- Cs2GeCl6 [#225]: G0W0 with spin-orbit coupling theoretical VBM–CBM gap 5.00 eV
- ordered Hf0.25Zr0.75 [#194], (20-21)-oriented surface: r2SCAN non-dissociative H2O adsorption energy with the r2SCAN functional -0.98 eV
- CrTi3Se8 [R-3m]: r2SCAN+rVV10 density ρ 5.15 g/cm³, energy relative to competing phases 20 meV/atom, E_coh 4.47 eV per atom, DOS at the Fermi level 0.31 per eV per atom
- Li4CuAl3O8 [R-3m]: r2SCAN formation enthalpy -2.54 eV per atom